DFT results

r2SCAN+rVV10 predicts that RbAl7O2N6 (space group No. 36) has a modulus of rigidity of 88 GPa and an E of 218 GPa.
r²SCAN predicts that Y4C7 (space group No. 14) has a modulus of rigidity of 68 GPa and an E of 172 GPa.
GGA-PBEsol predicts that LiCu3SiTe4 (space group No. 215) has a modulus of rigidity of 24 GPa and an E of 63 GPa.
GGA-PBEsol gives ScTaW2C4 (space group No. 186) a modulus of rigidity of 215 GPa and an E of 526 GPa.
r²SCAN predicts that MgVO2 (space group No. 166) has a modulus of rigidity of 121 GPa and an E of 296 GPa.
r²SCAN gives CuAl3As2Se2 (space group No. 115) a modulus of rigidity of 37 GPa and an E of 95 GPa.
r2SCAN+U predicts that Rb6Fe6SnSi17O48 (space group P1) has a modulus of rigidity of 23 GPa and an E of 59 GPa.
r2SCAN+rVV10 gives ordered Na1.5Li1.5Sb (space group No. 115) a modulus of rigidity of 21 GPa and an E of 50 GPa.
r²SCAN predicts that CoGeAs (space group P21/c) has a modulus of rigidity of 75 GPa and an E of 189 GPa.
r2SCAN+rVV10 predicts that Mg2Be6PoTe7 (space group P-4m2) has a modulus of rigidity of 25 GPa and an E of 65 GPa.
r²SCAN gives BeZn2Si3As6 (space group No. 43) a modulus of rigidity of 53 GPa and an E of 130 GPa.
r²SCAN gives Sr4Ag3As4 (space group No. 194) a modulus of rigidity of 29 GPa and an E of 74 GPa.